First-principles data

## GdNiGe₃ (Cmmm), (131) surface, top layer NiGe₃, then 2 Gd
r2SCAN results
γ_surf: 1.1 J/m²

## Pt₄B₃ (C2/c), (110) surface, top layer B, then Pt and PtB
r2SCAN results
mean tensile surface stress (τ11 + τ22)/2: 2.3 N/m